DFT results

Compound  System  Functional  Remark  Interlayer shear mode frequency in the rigid-layer approximation [1/cm]  Wavenumber of the rigid-layer breathing mode [1/cm]
Ga₂SeTe (GaSe structure) bilayer, AbbA BaaB, layers ordered Te-Ga-Ga-Se then Se-Ga-Ga-Te going up  sites lettered from the bottom, anions in capitals  optB86b-vdW  not checked against measurements  12.0  24.0